Calculated properties

Formula	Symmetry	Case	Theory	Remark	Result
reaction TiCp2(NH)* → TiCp2* + NH* on N/Ti-terminated TiN(100)	-	-	RPBE//rev-vdW-DF2	this method puts whole depositions too far uphill	reaction energy (each species adsorbed separately) 1.71 eV
oxidative addition Ru(CH<sub>2</sub>CHCH<sub>2</sub>)<sub>2</sub>(g) + N<sub>2</sub>H<sub>4</sub>(g) → Ru(CH<sub>2</sub>CHCH<sub>2</sub>)<sub>2</sub>(NH<sub>2</sub>)<sub>2</sub>(g)	-	-	ωB97X-D3(BJ)	-	Hirshfeld charge on the Ru in the first reactant 0.36 e; N-N distance (reacting bond in the second reactant) 1.42 Å; N-N Mayer bond order (reacting bond in the second reactant) 1.08; Hirshfeld charge on the N at the reaction site in the second reactant -0.23 e
the second transition state in the aqueous cleavage of the Si-Si bond of SiF3-Si(SiH3)(GeH3)2 (a cluster model of SiGe) by HF2⁻	-	3 further explicit waters, etchant at 1 mol/L, associative path; at this point: Si-F forms and H transfer	ωB97M-V/SMD//B3LYP-D4	-	Si-Si Wiberg bond order (bond to the leaving group) 0.82; intrinsic atomic orbital charge on the central Si 1.72 e; intrinsic atomic orbital charge on the leaving Si -0.15 e; Si-F Wiberg bond order (forming bond) 0.14
Cp2WH2/O<sub>3</sub> thermal ALD of W on W(110)	-	doses: 10 Pa for 2 s then 100 Pa for 10 s, with 5 s purges	a mean-field microkinetic model on rev-vdW-DF2 (worse than guessing on published processes)	this model missed its lab check; the growth of metal is probably false, as such processes give oxides; the precursor already loosens a ligand as it lands; the model has no sink for the precursor's carbon, so any that stays limits growth; saturation is unsure, as dense layers rebuild the surface; no growth of W, with solid W17O47 favoured; that may be false, as this functional puts deposition too far uphill	net W growth per cycle (100 °C) 0.00 atoms/nm²; net W growth per cycle (200 °C) 0.00 atoms/nm²
bare Ni(111) surface	-	ordered monolayer of the alkyne C10H18 (R-C≡CH → RCC* + ½ H2, R = octyl), 4.81 molecules per nm², 1 per cell	rev-vdW-DF2	this kind of calculation missed its lab check	monolayer thickness (from the uncoated surface's top atom to the molecules', not counting H) 10.9 Å
dissociation of adsorbed Rh(hfac)(CO)<sub>2</sub> into adsorbed Rh(CF<sub>3</sub>C(O)CC(CF<sub>3</sub>)O)(CO)<sub>2</sub> and adsorbed H on Rh(111) carrying 11.4 preadsorbed Al atoms per nm²	-	1.57 nm² cell, hfac: hexafluoroacetylacetonate	harmonic transition-state theory on optB88-vdW//rev-vdW-DF2	the same calculation in rev-vdW-DF2 missed its lab check on clean surfaces' barriers; the layer has a lower arrangement that the search missed; the surface itself rearranges; the layer rearranges into a higher form than its reference, and a lower one may exist; the search may have missed a lower arrangement of the layer; may be too fast, as any rise to the separated fragments isn't counted	log10 of the reaction probability per collision from the gas (300 °C) 0.0
Ir(111), with a quarter layer of O in fcc hollows (2×2)	-	surface Ir atom (bonded to 9 Ir, and to O and C of the adsorbate; 1.2 Å below the adsorbate-free surface's top heavy atom) beside intact adsorbed Co(CO)3(NO), coverage 0.98 per nm²	PBEsol ΔSCF on r2SCAN+rVV10 geometries	its lab check passed, but had no case like this; partly dissociated, with a bond stretched by over 18%; at best metastable, as a reacted form is lower	core-level Ir 4f7/2 binding energy (from the Fermi level, calibrated to one measured line) 60.40 eV; core-level Ir 4f7/2 binding-energy shift (relative to the substrate's own line) -0.40 eV
the gas-phase protolysis Pt(CH3)3Cp + CH3C(O)OH → Pt(CH3C(O)O)(CH3)2Cp + CH4	-	-	transition-state theory with Eckart tunneling on ωB97M-V//ωB97X-D3(BJ)	this method missed its lab check on rates	log10 of the rate constant in cm³ molecule⁻¹ s⁻¹ (100 °C, high-pressure limit) -32.9; log10 of the rate constant in cm³ molecule⁻¹ s⁻¹ (200 °C, high-pressure limit) -29.4; log10 of the rate constant in cm³ molecule⁻¹ s⁻¹ (300 °C, high-pressure limit) -27.0; log10 of the rate constant in cm³ molecule⁻¹ s⁻¹ (400 °C, high-pressure limit) -25.3
trigonal ditantalum carbide (Ta<sub>2</sub>C)	P-3m1	rhodium in an interstitial position	r²SCAN	-	Bader charge of Rh -1.67 e; magnetic moment of Rh 0 μB; relaxation volume 19.3 Å³; shortest Rh-Ta distance 2.29 Å
clean a-Al<sub>2</sub>O<sub>3</sub> slab	-	surface Al atom (bonded to 3 O, and to Cl of the adsorbate; 0.1 Å below the adsorbate-free surface's top heavy atom) beside intact adsorbed TiCl4, coverage 0.90 per nm²	PBEsol ΔSCF on r2SCAN+rVV10 geometries	its lab check passed, but had no case like this; one small patch, and a learned potential made the glass; at best metastable, as a reacted form is lower	core-level Al 2p3/2 binding-energy shift (relative to the substrate's own line) 0.06 eV
GaP	P63mc	wurtzite structure, in tension along [0001], other stresses relaxed	GGA-PBEsol	not checked against measurements	engineering tensile strain at the peak stress 15 %
non-crystalline Ga-Zn oxide of metal composition Ga:Zn = 2:1	-	O atom (neighbours Ga at 1.84 Å (which has 4 O), Ga at 1.87 Å (4 O), Ga at 1.95 Å (5 O)), defect-free, quenched sample 4, 1 eV broadening, energy scale calibrated to ZnO's measured peak	r2SCAN with half a core hole	such values missed their lab check; a learned potential made the glass	onset of the O K-edge absorption (where the cross-section reaches 0.25 Mb) 533.10 eV; centroid of the O K-edge absorption (over 528 to 548 eV) 539.48 eV; peak energy of the O K-edge absorption (1st of 4 peaks) 534.7 eV; peak energy of the O K-edge absorption (2nd of 4 peaks) 536.5 eV; peak energy of the O K-edge absorption (3rd of 4 peaks) 539.8 eV; peak energy of the O K-edge absorption (4th of 4 peaks) 544.5 eV
P21/c monoclinic phase of HfO<sub>2</sub> with Al dopants on 9.38% of cation sites and V co-dopants on 9.38%	-	stress-free, one quasi-random Hf26Al3V3O64 cell	r2SCAN+rVV10	not checked against measurements	Hill bulk modulus 203 GPa; Hill shear modulus 88 GPa
rutile SnO2	P42/mnm	S on O's site, charge +1, spin 1/2, about C2v symmetry, nucleus: S with 3 Sn at 2.36 to 2.40 Å, part of the defect and with the most spin	HSE	this charge is never the stable one	quadrupole coupling eQVzz/h of ³³S -32.4 MHz; field-gradient asymmetry η 0.16; net spin on the atom (in its Voronoi cell) 0.778 electrons; net s spin on the atom (in its PAW sphere) 0.018 electrons; net p spin on the atom (in its PAW sphere) 0.495 electrons; net d spin on the atom (in its PAW sphere) -0.001 electrons
4H-carborundum	P6<sub>3</sub>mc	vanadium-on-silicon substitution neighboring a boron-on-carbon substitution, in its lowest form at each charge	HSE	the pair may not be bound; not checked against measurements	transition level above valence band (-1/-2) 2.89 eV; pressure coefficient of the transition level's height above the valence band (-1/-2) 16 meV/GPa; pressure coefficient of the transition level's depth below the conduction band (-1/-2) -14 meV/GPa
Zn<sub>2</sub>SnO<sub>4</sub> (P<sub>4122</sub>) doped with 1.5×10^21 cm^-3 Al on Zn sites (6.25% substitution)	-	periodic array of neutral dopants, site beside 6 O, at the undoped r2SCAN lattice, site symmetry 2, no spin-orbit coupling	TASK on r2SCAN geometries	the same calculation in HSE06 missed its lab check	optical effective mass along c (undoped host with as many electrons in rigid bands) 0.482 m_e; optical effective mass perpendicular to c (undoped host with as many electrons in rigid bands) 0.489 m_e
a 3-atom Pd cluster on bare RuO2(110)	-	lowest form found, unreacted with the surface	r2SCAN+rVV10	this method missed its lab check; the slab's magnetism may be an artefact; a cluster changed between flat and heaped in this method	binding energy per atom against isolated adatoms (positive if bound) 0.55 eV; energy to detach one atom as an isolated adatom 1.04 eV; binding energy per atom against free atoms (positive if bound) 3.16 eV
baddeleyite (zirconium(IV) oxide)	-	strontium-on-zirconium substitution neighboring a chlorine-on-oxygen substitution, charge -2, spin 1/2, on the O site with 3 Zr at a mean 2.09 Å, about C1 symmetry, nucleus: Zr with 7 O at 2.06 to 2.30 Å, 3.09 Å from the atom with the most spin	r2SCAN on HSE06 geometries	hardly checked against measurements for such a metal; the orbital term is left out, and may be large; the isotropic part lacks core polarization; in a test radical the isotropic part was over 25% off the all-electron value	axial ⁹¹Zr hyperfine coupling b (A∥ = a + 2b) -7.08 MHz
Si<sub>2</sub>Cl<sub>6</sub>/Si-terminated TaSi<sub>2</sub>(10-12) with an I precoverage of 5.2 nm⁻²	-	1.53 nm² cell	rev-vdW-DF2	-	longest Cl-Si bond length within the adsorbate 2.06 Å; Si-Si bond length within the adsorbate 2.35 Å
aqueous conversion of [Ce(C2O4)(H2O)7]⁺ (capped square antiprismatic, doublet, ligand bound by 2 carboxyl O) to [Ce(C2O4)(H2O)5]⁺ (capped trigonal prismatic, doublet, ligand bound by 2 carboxyl O)	-	balanced by liquid water; ligand, in any protonation state: oxalate	ωB97M-V/SMD//B3LYP-D4 with no outer waters	not checked against measurements	standard Gibbs energy change at 25 °C 4.1 kJ/mol
monoclinic gallium sesquioxide	-	nitrogen-on-oxygen substitution neighboring a hafnium-on-gallium substitution, in its lowest form at each charge	DD-r2SCAN	the pair may not be bound; not checked against measurements	lowest principal value of the elastic dipole (positive if it expands the crystal) (charge +2, Fermi level at the valence band top) 1.2 eV; middle principal value of the elastic dipole (positive if it expands the crystal) (charge +2, Fermi level at the valence band top) 16.2 eV; highest principal value of the elastic dipole (positive if it expands the crystal) (charge +2, Fermi level at the valence band top) 19.4 eV
fluorinated wurtzite ZnO(10-10) with 11.9 F per nm²	-	F atom (in F5Mo; bonded to Mo, and to Zn of the surface; F-Mo 1.98 Å, F-surface Zn 2.13 Å) of reacted MoF6 (split into F5MoO (with O from the slab, on Zn) and F (on Zn)), coverage 0.75 per nm²	HSE06 ΔSCF on r2SCAN+rVV10 geometries	not checked against measurements; the surface is metastable, as it has a lower form; other products may be lower	core-level F 1s binding-energy shift (relative to F bonded to Mo in gaseous MoF6) -1.16 eV
non-crystalline In-Ga oxide of metal composition In:Ga = 1:2	-	In atom (bonded to 5 O; 3.90 Å from the defect) at an O vacancy (charge 0; the missing O was bonded to 3 Ga; nearest metals Ga at 1.5 Å, In at 2.2 Å, Ga at 2.8 Å, Ga at 2.9 Å and Ga at 3.4 Å)	LAK on r2SCAN geometries	such values missed their lab check, which had only other elements; a learned potential made the glass	quadrupole coupling C_Q of ¹¹⁵In 324 MHz
rutile-structured TiO<sub>2</sub> with Ti-site co-substitution of 1 Sr and 2 Ta per 16-f.u. supercell	-	lowest arrangement found, stress-free, space group P1	r2SCAN+rVV10	not checked against measurements; the rutile cell can't hold a distortion that may lower it	effective coordination number of Ti 5.6; largest displacement of Ti from its ideal site 0.18 Å; mean bond length of Ta 1.980 Å; shortest bond of Ta 1.903 Å; effective coordination number of Ta 5.9; largest displacement of Ta from its ideal site 0.09 Å